First-principles data

r2SCAN meta-GGA predicts that Mn$_{2}$NbSn (P4$_{2}$/mmc) has a density of 7.75 g/cm³, an energy above competing phases of 75 meV/atom, a cohesive energy of 4.08 eV/atom and a states at Fermi level of 0.67 per eV per atom.